{"formula": "potassium hexachloromanganate(II)", "sg": "Im-3m, No. 229", "case": "point defect I_{Cl}, 1 in 18", "xc": "r2SCAN+rVV10", "remark": "doubtful: this method may have relaxed the cell to another structure than the given one", "substitution energy E_sub [eV]": 0.75}
{"formula": "SrAg7Zn5", "sg": "C2, No. 5", "case": "point defect Ga_{Zn} (next to 6 Ag and 4 Zn), 1 in 10", "xc": "HSE06", "remark": "doubtful: it includes the strain energy of another functional's geometry", "substitution energy E_sub [eV]": -0.09}